Computed values

Task: estimate the SevenNet-0+D3(BJ) (machine-learned potential) result for a free-standing 2D crystal of antimony trisulfide [Pnma, no. 62] (2 layers).
Answer: cleavage energy Ecl 0.55 J m⁻²

Q: What does DFT-PBEsol give for a TiCrN2(110) slab [P4/mmm, no. 123] (6.2 Å film)?
A: The average nearest-neighbor distance ⟨dNN⟩ is 2.042 angstrom, the z_max − z_min of the slab's atomic positions is 4.261 angstrom and the shortest nearest-neighbor distance is 1.965 angstrom.

Q: What does DFT-PBE give for a (11-20)-oriented surface of ecandrewsite (zinc metatitanate) (7.6 Å film)?
A: The conduction band minimum below the vacuum level is 3.97 eV.

Q: What does DFT (LDA) give for the point defect Ti_Ga (site 3 of 3) in GaAlAs2 [P3m1, no. 156] (1 in 9) (remark: doubtful)?
A: The net spin magnetization integrated over the cell is 1 Bohr magnetons.

Task: estimate the HSEsol result for a PbSnSSe(11-20) slab [R3m, no. 160] (8.4 Å film).
Answer: computed band-gap energy 1.39 eV

Q: What does PBE+D3(BJ) give for a free-standing 2D crystal of SnPtS4 [P2/m, no. 10] (1 layer)?
A: The average nearest-neighbor distance ⟨dNN⟩ is 2.430 angstrom, the distance between the outermost atomic planes is 2.828 angstrom, the unit cell dimension a is 3.603 angstrom and the lattice constant b is 6.223 angstrom.

Q: What does DFT-PBE give for a CaYAgGe(100) slab [C2/m, no. 12] (16.6 Å film)?
A: The average nearest-neighbor distance ⟨dNN⟩ is 2.886 angstrom, the z_max − z_min of the slab's atomic positions is 14.19 angstrom and the shortest nearest-neighbor distance is 2.685 angstrom.

Task: estimate the DFT-PBEsol result for Au2Ag3Pd3In2 [Pm, no. 6].
Answer: atomic volume 17.0 A^3/atom

Task: estimate the DFT-PBE result for CaLa5 [C2/m, no. 12].
Answer: computed band-gap energy 0.00 eV

Task: estimate the PBE0@PBE result for chalcopyrite silver gallium sulfide.
Answer: computed band-gap energy 2.94 eV
When it is measured, the band gap is 2.76 eV (chalcopyrite).

Task: estimate the DFT (r2SCAN) result for MoWSi4 [Cmmm, no. 65] (remark: doubtful).
Answer: N(E) within ~0.2 eV of EF 0.070 states/eV per atom

Task: estimate the HSE06@PBE result for wurtzite gallium nitride [P63mc, no. 186].
Answer: computed Eg (direct) 3.208 eV
Measurements on it find a band gap of 3.44 eV (direct).

Task: estimate the DFT-PBEsol result for a ZrTiSi2(100) slab [Pmn21, no. 31] (3.7 Å film).
Answer: N(E) within ~0.2 eV of EF 0.735 states/eV per atom

Task: estimate the PBE+D3(BJ) result for a free-standing 2D crystal of HfPtSSe3 [Cm, no. 8] (2 layers).
Answer: reciprocal of the direction-averaged inverse hole effective mass 0.422 mₑ

Task: estimate the DFT (LDA) result for the point defect Al_Ge in rhombohedral cesium germanium bromide [R3m, no. 160] (1 in 7).
Answer: computed maximum gap around the Fermi energy 1.307 eV and computed energy separation between the highest filled and lowest empty states 0.000 eV

Q: What does DFT (r2SCAN) give for a neutral Si vacancy (site 2 of 4) in TaSi2C3 [P3m1] (48-atom cell)?
A: The N(E) within ~0.4 eV of EF is 0.205 states/eV per atom.

Task: estimate the DFT (r2SCAN) result for the point defect S_P (site 1 of 3) in Al2PAs [Pm, no. 6] (16.7% S) (remark: doubtful).
Answer: net spin magnetization integrated over the cell 0.404 Bohr magnetons and maximum site-projected spin moment 0.016 Bohr magnetons

Task: estimate the DFT-PBEsol result for the point defect Si_As in sodium thioarsenate [I-43m, no. 217] (1 in 4).
Answer: unit cell dimension a 6.964 angstrom, doped-site bond distance d_avg, averaged over the 4 nearest neighbours 2.139 angstrom and atomic volume change ΔΩ/Ω0 -1.268 %

Q: What does DFT (r2SCAN) give for CoPtNi [P3m1]?
A: The N(E) within ~0.4 eV of EF is 0.998 states/eV per atom, the spin polarization ratio near the Fermi energy is -68.41 % and the maximum site-projected spin moment is 2.032 Bohr magnetons.

Q: What does DFT-PBEsol give for Ga4Al3InO12 [R3, no. 146] (remark: doubtful: it includes the strain energy of another functional's geometry)?
A: The ΔEf is -2.32 eV per atom.

Q: What does PBEsol+D3(BJ) give for a LiCu3(100) slab [I4/mmm, no. 139] (7.3 Å film)?
A: The computed band-gap energy is 0.00 eV.

Task: estimate the LAK result for the point defect Va_Sn⁰ in tin tungstate [I41md, no. 109] (24-atom cell, from the pure elements) (remark: doubtful: it includes the strain energy of another functional's geometry).
Answer: ΔEf -0.99 eV

Task: estimate the PW91 result for a rutile-type silica(001) slab (4.0 Å film).
Answer: IP 7.09 eV
In experiments on SiO2 (amorphous), the ionisation energy is 9.4 eV.

Task: estimate the PBEsol+U result for Ba2SrHf2TiO9 [Cmmm].
Answer: atomic volume 13.6 A^3/atom

Q: What does DFT (LDA) give for a free-standing 2D crystal of Hf2VS3Te3 [Cm, no. 8] (1 layer) (remark: doubtful: the average over energy may be far from the value at the Fermi level itself, and can even change the other way)?
A: The N(E) within ~0.2 eV of EF is 0.725 states/eV per atom.

Q: What does DFT-PBE give for a (110)-oriented film of tin dioxide (about 7 Å thick, with Zr for the outermost Sn)?
A: The IP is 5.89 eV.

Q: What does DFT-PBE give for a Sn2Ge4Se3Te3(010) slab [Cm, no. 8] (12.5 Å film)?
A: The computed band-gap energy is 0.45 eV.

Q: What does DFT (r2SCAN) give for BaSeO3 [P21/m]?
A: The computed band-gap energy is 4.21 eV.

Q: What does DFT-PBE give for a PbMgO2(100) slab [P4/nmm, no. 129] (4.8 Å film)?
A: The average nearest-neighbor distance ⟨dNN⟩ is 2.057 angstrom, the z_max − z_min of the slab's atomic positions is 3.461 angstrom and the shortest nearest-neighbor distance is 1.859 angstrom.

Task: estimate the vdW-DF-C09 result for NbMoPd2Si2 [Pmn21, no. 31] (remark: doubtful: it includes the strain energy of another functional's geometry).
Answer: ΔEf -0.54 eV per atom

Task: estimate the PET-OMAD-S+D3(BJ) (machine-learned potential) result for a free-standing 2D crystal of HfZr3Se8 [P-3m1, no. 164] (1 layer).
Answer: ΔEf -1.14 eV per atom

Task: estimate the DFT-PBE result for an In2GaAlP4(11-20) slab [P3m1, no. 156] (6.1 Å film).
Answer: computed band-gap energy 1.20 eV
When bulk Al0.25Ga0.25In0.5P (alloy, F-43m) is measured, the band gap is 2.25 eV (disordered alloy, at direct-indirect crossover composition).